First-principles data

WC run on LaAuS2 [Pnnm], Te substituting for S, 1 in 16 (remark: doubtful: it includes the strain energy of another functional's geometry) finished: energy of substitution = 1.44 eV
hybrid DFT (HSE06) run on Ca2IrSn8 [P4/mmm, no. 123], neutral calcium on the tin site (Ca_{Sn}) (site 3 of 3), 33 atoms/cell finished: mean density of states in a window of roughly ±0.4 eV centred on E_F = 0.349 states/eV per atom
hybrid DFT (HSE06) run on SrLaCuSe3 [P21/m], (010) surface, 10.3 Å film finished: calculated lowest direct bandgap = 2.040 eV
BEEF-vdW run on Hf5Ru4Zn [P4/mmm], neutral Hf vacancy (site 1 of 3), 40-atom cell, from the pure elements (remark: doubtful: it includes the strain energy of another functional's geometry) finished: formation energy E_f = 4.08 eV
DFT (PBEsol) run on W2MoS4Se2 [P-6m2, no. 187], vanadium atom occupying a molybdenum lattice site, 1 in every 4 substituted (remark: doubtful: it includes the strain energy of another functional's geometry) finished: energy of substitution = 0.08 eV
hybrid DFT (HSE06) run on CaGeO3(11-20) surface [R-3, no. 148], d_slab = 5.2 Å finished: calculated band gap = 4.67 eV
DFT (PBEsol) run on YInSe2 [R3m] finished: softest optical mode frequency at q = 0 (negative if unstable) = 48.63 1/cm
DFT (PBEsol) run on CsAcCl4 [Fd-3m] finished: electron band mass = 0.94 mₑ
WC run on W3SiO8 [Immm] finished: mean density of states in a window of roughly ±0.4 eV centred on E_F = 0.294 states/eV per atom
DFT (r2SCAN) run on Ti2V5W5 [P3m1, no. 156] finished: mean density of states in a window of roughly ±0.4 eV centred on E_F = 1.147 states/eV per atom
DFT (r2SCAN) run on LuCuO3 [Pnma], (100) surface, 6.1 Å film finished: E_surf = 1.20 J/m^2
HSEsol run on ordered W0.5Mo0.5O2 [P-6m2, no. 187], +2% biaxial strain in the (0001) plane finished: calculated maximum gap around the Fermi energy = 0.490 eV, calculated electronic gap between occupied and empty levels = 0.490 eV